- Ti<sub>7</sub>Ta<sub>8</sub>SnC<sub>16</sub>(301) surface [P-1, No. 2]: r²SCAN surface formation energy 1.60 J/m^2
- Hf3N2 [Immm], (001) surface: r²SCAN surface formation energy 1.72 J/m^2
- Sr3In4O9 [R32], (02-27) surface: r²SCAN surface formation energy 1.04 J/m^2
- Sr<sub>3</sub>NiZn<sub>2</sub>(102) surface [Pnma, No. 62]: r²SCAN+rVV10 surface formation energy 0.61 J/m^2
- TiP-type ZrAs(10-11) surface [P6<sub>3</sub>/mmc, No. 194]: r²SCAN surface formation energy 1.35 J/m^2
- Y2Ge [Pnma], (100) surface: r²SCAN surface formation energy 1.00 J/m^2
- Ba<sub>3</sub>LaO<sub>4</sub>(01-18) surface [R-3m, No. 166]: r²SCAN surface formation energy 0.44 J/m^2
- Li<sub>6</sub>Ba<sub>2</sub>Mg(221) surface [C2/m, No. 12]: r²SCAN+rVV10 surface formation energy 0.49 J/m^2
- Lu<sub>7</sub>Ru<sub>2</sub>S<sub>2</sub>(011) surface [Imm2, No. 44]: r²SCAN surface formation energy 0.87 J/m^2
- TaNiB(150) surface [Cmcm, No. 63], NM calculation: r²SCAN+rVV10 surface formation energy 3.47 J/m^2
- CdAl4P4Se [R3m], (11-20) surface: r²SCAN+rVV10 surface formation energy 0.94 J/m^2
- ordered Zr<sub>0.75</sub>Ti<sub>0.25</sub>Zn(110) surface [P4/mmm, No. 123]: r²SCAN surface formation energy 1.88 J/m^2
- stannite Cu2CdGeSe4 [I-42m], (001) surface: r²SCAN surface formation energy 0.31 J/m^2
- fluorite CaF<sub>2</sub>(331) surface: r²SCAN+rVV10 surface formation energy 0.77 J/m^2; vs expt.: CaF2 (fluorite, Fm-3m): surface energy 0.45 J/m² (controlled cleavage)
- ScRuB2 [Pnma], (101) surface: r²SCAN surface formation energy 2.22 J/m^2
- LaPdIn2 [Cmcm], (010) surface: r²SCAN surface formation energy 0.84 J/m^2
- HgGeSe(11-1) surface [P2<sub>1</sub>/m, No. 11]: r²SCAN+rVV10 (remark: perhaps lowered by a distortion) surface formation energy 0.38 J/m^2
- La<sub>16</sub>Si<sub>11</sub>Sb(121) surface [P-4, No. 81]: r²SCAN surface formation energy 0.96 J/m^2
- Ti<sub>3</sub>ON(10-14) surface [R3c, No. 161]: LDA surface formation energy 2.51 J/m^2
- 1T'-TaTe2 [C2/m], (001) surface: r²SCAN+rVV10 surface formation energy 0.22 J/m^2
- Zn<sub>16</sub>SnSi<sub>16</sub>Sb<sub>31</sub>(31-1) surface [C2, No. 5]: r²SCAN surface formation energy 0.68 J/m^2
- Hf<sub>2</sub>GeC MAX phase(10-10) surface: r²SCAN surface formation energy 1.81 J/m^2
- hexagonal YInO<sub>3</sub>(11-20) surface [P6<sub>3</sub>cm, No. 185]: r²SCAN+rVV10 surface formation energy 1.20 J/m^2
- MgBe<sub>7</sub>Cd<sub>8</sub>Sn<sub>16</sub>P<sub>32</sub>(211) surface [P-4, No. 81]: r²SCAN surface formation energy 0.84 J/m^2